Calculated properties

Ti2ZnN in Cmcm was studied in anisotropic Eliashberg theory in r²SCAN, where its anisotropic Eliashberg Tc (r2SCAN) equals 1.0 K.
Within anisotropic Eliashberg theory in r²SCAN, Ti2TaSn in Cmcm is found to have an anisotropic Eliashberg Tc (r2SCAN) of 1.3 K.